First-principles data

Q: What does r2SCAN give for intermetallic LaRuCuGa<sub>3</sub> in P-6m2?
A: The volumetric mass density is 8.05 g/cc, the energy above the convex hull of competing phases is 102 meV atom⁻¹, the E<sub>coh</sub> per atom is 4.20 eV/atom and the density of states at the Fermi level is 0.87 per eV per atom.

Task: estimate the r2SCAN+rVV10 result for AgRhP<sub>2</sub>Se<sub>6</sub> in P2/c.
Answer: volumetric mass density 5.39 g/cc and E<sub>coh</sub> per atom 3.52 eV/atom

Task: estimate the r2SCAN+U result for YMn6AlO9 in Cm.
Answer: volumetric mass density 4.47 g/cc and energy above the convex hull of competing phases 42 meV atom⁻¹

Task: estimate the r2SCAN+U result for MnVF6 in R-3.
Answer: volumetric mass density 3.46 g/cc and energy above the convex hull of competing phases -35 meV atom⁻¹

Q: What does r2SCAN give for P2-NaCoO<sub>2</sub>?
A: The volumetric mass density is 5.07 g/cc, the energy above the convex hull of competing phases is 13 meV atom⁻¹ and the E<sub>coh</sub> per atom is 4.44 eV/atom.

Task: estimate the r2SCAN+rVV10 result for Ag<sub>2</sub>MnTe<sub>2</sub> (silver manganese telluride) in Ibam.
Answer: volumetric mass density 7.49 g/cc, energy above the convex hull of competing phases 36 meV atom⁻¹, E<sub>coh</sub> per atom 3.20 eV/atom and density of states at the Fermi level 0.07 per eV per atom

Task: estimate the PBE result for LaRhAl<sub>4</sub>Si<sub>2</sub> (lanthanum rhodium aluminum silicide) in P4/mmm.
Answer: volumetric mass density 4.59 g/cc, energy above the convex hull of competing phases -47 meV atom⁻¹, E<sub>coh</sub> per atom 4.73 eV/atom and density of states at the Fermi level 0.36 per eV per atom

Task: estimate the r2SCAN+U result for Rb3Ni2AuF9 in P4/mmm.
Answer: volumetric mass density 5.43 g/cc and energy above the convex hull of competing phases 61 meV atom⁻¹

Q: What does r2SCAN+rVV10 give for Si3B2C3S2 in P3m1?
A: The volumetric mass density is 2.89 g/cc, the energy above the convex hull of competing phases is 31 meV atom⁻¹ and the E<sub>coh</sub> per atom is 6.00 eV/atom.

Task: estimate the r2SCAN result for intermetallic KNaCa<sub>3</sub>Sn<sub>2</sub> in R3m.
Answer: volumetric mass density 3.01 g/cc, energy above the convex hull of competing phases 37 meV atom⁻¹ and E<sub>coh</sub> per atom 2.62 eV/atom

Q: What does HSE06 give for SrDy<sub>2</sub>O<sub>4</sub> (strontium dysprosium oxide) in Pnma?
A: The volumetric mass density is 7.75 g/cc and the energy above the convex hull of competing phases is 3 meV atom⁻¹.

Task: estimate the r2SCAN result for CaEuS<sub>2</sub> (calcium europium sulfide) in P4/mmm.
Answer: volumetric mass density 4.37 g/cc, energy above the convex hull of competing phases 20 meV atom⁻¹, E<sub>coh</sub> per atom 4.98 eV/atom and density of states at the Fermi level 0.18 per eV per atom

Task: estimate the r2SCAN+rVV10 result for GdBO3 in P21.
Answer: volumetric mass density 6.17 g/cc, energy above the convex hull of competing phases 47 meV atom⁻¹ and E<sub>coh</sub> per atom 7.14 eV/atom

Task: estimate the PBE result for NaCl-type ZrAs.
Answer: volumetric mass density 6.75 g/cc, energy above the convex hull of competing phases 68 meV atom⁻¹, E<sub>coh</sub> per atom 5.68 eV/atom and density of states at the Fermi level 0.53 per eV per atom

Q: What does LDA give for TaFeP (tantalum iron phosphide) in Pnma?
A: The volumetric mass density is 12.27 g/cc and the density of states at the Fermi level is 0.24 per eV per atom.

Q: What does r2SCAN give for KLiYF<sub>5</sub> (potassium lithium yttrium fluoride) in P2<sub>1</sub>/c?
A: The volumetric mass density is 3.52 g/cc, the energy above the convex hull of competing phases is -2 meV atom⁻¹ and the E<sub>coh</sub> per atom is 5.18 eV/atom.

Task: estimate the HSE06 result for Ba3Tm2O6 in Cmcm.
Answer: volumetric mass density 7.06 g/cc and energy above the convex hull of competing phases 28 meV atom⁻¹

Q: What does r2SCAN give for La4NiPtSb4 in P21/m?
A: The volumetric mass density is 7.49 g/cc, the energy above the convex hull of competing phases is 19 meV atom⁻¹, the E<sub>coh</sub> per atom is 4.93 eV/atom and the density of states at the Fermi level is 0.15 per eV per atom.

Measurements on LuTaO4 (phase not stated) find a density of 9.75 g/cm³.
Task: estimate the r2SCAN result for M'-LuTaO4 in P2/c.
Answer: volumetric mass density 9.74 g/cc, energy above the convex hull of competing phases -63 meV atom⁻¹ and E<sub>coh</sub> per atom 7.43 eV/atom

As measured, RuSbTe (P21/c) has a density of 8.87 g/cm³ (arsenopyrite type, 298 K, X-ray density).
Q: What does r2SCAN give for arsenopyrite-type RuSbTe in P21/c?
A: The volumetric mass density is 8.64 g/cc, the energy above the convex hull of competing phases is -37 meV atom⁻¹ and the E<sub>coh</sub> per atom is 4.08 eV/atom.

Q: What does r2SCAN give for BeMoO4 in I-4?
A: The volumetric mass density is 2.44 g/cc, the energy above the convex hull of competing phases is 13 meV atom⁻¹ and the E<sub>coh</sub> per atom is 5.82 eV/atom.

Q: What does r2SCAN give for cubic Laves phase ScNi<sub>2</sub>?
A: The volumetric mass density is 6.71 g/cc, the energy above the convex hull of competing phases is -65 meV atom⁻¹, the E<sub>coh</sub> per atom is 4.93 eV/atom and the density of states at the Fermi level is 0.63 per eV per atom.

Task: estimate the r2SCAN+rVV10 result for Mg<sub>2</sub>In<sub>2</sub>Se<sub>5</sub> (magnesium indium selenide) in P-3m1.
Answer: volumetric mass density 4.86 g/cc, energy above the convex hull of competing phases 8 meV atom⁻¹ and E<sub>coh</sub> per atom 3.51 eV/atom

Measurements on FeSb2O4 (P42/mbc) find a density of 5.53 g/cm³ (schafarzikite, single crystal).
Q: What does r2SCAN+U give for schafarzikite (FeSb<sub>2</sub>O<sub>4</sub>)?
A: The volumetric mass density is 5.39 g/cc and the energy above the convex hull of competing phases is -15 meV atom⁻¹.